{"compound": "hole-induced peroxide defect (self-trapped holes, net charge +2) in amorphous In-Ga-Zn oxide of atomic ratio In:Ga:Zn = 4:1:1", "system": "on atoms within a few Å of an O site at the top of the valence band, originally bonded to In at 2.05 Å, In at 2.11 Å, In at 2.15 Å", "method": "DFT-HSE06", "remark": "a learned potential made the glass; not checked against measurements, and a related check on crystals missed; a single hole may be bound too weakly; one site in one model", "effective U parameter (correlation energy) [eV]": -0.20}
{"compound": "SiGe (space group F-43m) doped with 2.2×10²⁰ cm⁻³ P occupying 0.926% of the Si sublattice", "system": "ordered alloy, periodic array of neutral dopants, at the undoped r2SCAN lattice", "method": "DFT-r2SCAN", "remark": "the same calculation in HSE06 missed its lab check", "relative shift in the optical (conductivity) effective mass caused by the spin–orbit interaction (undoped host, rigid-band model, matched electron concentration) [%]": -1}
{"compound": "F on O's site in amorphous Ga-Zn oxide (Ga:Zn = 1:5)", "system": "Fermi level at the conduction band minimum, against ½F2 and ½O2", "method": "HISS", "remark": "a learned potential made the glass; not checked against measurements; some of its traps are shallow in r2SCAN, and may ionise in a larger cell", "SD of E_form over sites (charge state -1) [eV]": 0.44}
{"compound": "Si(100)-(2×1):Cl with one Cl on each dimer atom", "system": "etch step (*Ge)2(*SiCl)SiCl + Cl(g) → (*Ge)2SiCl2 + *SiCl• (Cl• breaking the Si-Si dimer bond; Ge in place of two of the site's Si neighbours), 1.18 nm² cell", "method": "HSE06-D3(BJ)//r2SCAN+rVV10", "remark": "not checked against measurements; other bonds change too; without the halogen atom's spin-orbit coupling", "E(product) − E(separated reactants) [eV]": -1.59}
{"compound": "reaction RhCp(CO)2* + H* → Rh(CO)2* + CpH* on Si-terminated MnP-type RhSi(011) (axes b < a < c)", "method": "rev-vdW-DF2", "remark": "this method puts whole depositions too far uphill", "ΔEr (each adsorbed species calculated separately) [eV]": -1.43}
{"compound": "4H-carborundum", "system": "F on the C site paired with a Si vacancy (FC–VSi), 4H polytype, charge -1, Cs symmetry", "method": "PBEsol at r2SCAN's lattice", "average F–Si bond length over 2 bonds to the defect F [Å]": 1.933}
{"compound": "amorphous InGaZnO_x (In/Ga/Zn molar ratio 1/1/2)", "system": "Ga atom (neighbours O at 1.80, 1.81, 1.84 and 1.93 Å; nearest metal Zn at 3.07 Å; 4.36 Å from the defect) at an O vacancy (charge +1; the missing O was bonded to 2 Ga and 1 Zn; nearest metals Ga at 1.7 Å, Ga at 2.2 Å, Ga at 3.1 Å, Zn at 3.3 Å and Zn at 3.4 Å)", "method": "LAK on r2SCAN geometries", "remark": "not checked against measurements; a learned potential made the glass; the isotropic part lacks core polarization; this form is never the stable one in HSE06", "⁶⁹Ga isotropic HFC constant [MHz]": 85.0, "smallest-magnitude principal value of the ⁶⁹Ga hyperfine tensor [MHz]": 80.0, "intermediate-magnitude ⁶⁹Ga A-tensor principal component [MHz]": 81.0, "largest-magnitude principal value of the ⁶⁹Ga hyperfine tensor [MHz]": 93.0}
{"compound": "the gas-phase ion-pair formation e⁻ + [AlBr3]2 → AlBr3⁺ + AlBr3⁻ + e⁻", "method": "PBE0-D3(BJ)//ωB97X-D3(BJ)", "remark": "not checked against measurements", "0 K thermochemical threshold energy [eV]": 9.95}